PBE gives SnRuSrBaO₆ (space group I4̄) (remark: doubtful: the cell and its end members may not have kept one structure) an alloy formation enthalpy from the I4/m parent compounds Sr₂RuSnO₆ and Ba₂RuSnO₆ of 9.066 meV per atom.